Simulation summary

crystal & case & theory & remark & isotropic ¹¹⁵In hyperfine coupling [MHz] & principal ¹¹⁵In hyperfine value (smallest in size) [MHz] & principal ¹¹⁵In hyperfine value (middle in size) [MHz] & principal ¹¹⁵In hyperfine value (largest in size) [MHz] \\
\hline
low-density non-crystalline InGaZnO4 (mass density 5.24 g/cm³) & In atom (neighbours O at 2.04, 2.09, 2.10 and 2.10 Å; nearest metal Zn at 3.21 Å; 4.87 Å from the defect) at an O vacancy (charge +1; the missing O was bonded to 1 Ga and 2 Zn; nearest metals Ga at 1.9 Å, Zn at 2.3 Å, Zn at 2.3 Å, Zn at 3.1 Å and In at 3.7 Å) & DFT (r2SCAN) & not checked against measurements; a learned potential made the glass; this method's Ga and In couplings were 30 to 70% too small in two measured radicals; the isotropic part lacks core polarization; this form is never the stable one in HSE06 & 53.0 & 52.2 & 52.5 & 54.3 \\